First-principles data

MnVAs in P4/nmm, #129 was studied in r2SCAN meta-GGA, where its unscreened Drude plasma energy equals 2.36 eV, its minimum unscreened plasma energy over polarizations equals 1.98 eV, its lowest plasmon frequency equals 20.13 eV, its solar-weighted absorptance of an optically thick sample equals 47 %, its luminous transmittance T_lum for a 10 nm thin film equals 27 % and its width of the hyperbolic region equals 0.00 eV.